B2 BaS: theory against experiment

Bulk modulus: calculated: r²SCAN 50 GPa; r2SCAN+rVV10 52 GPa | expt.: 21.4 GPa (8-coordinate, high-pressure phase)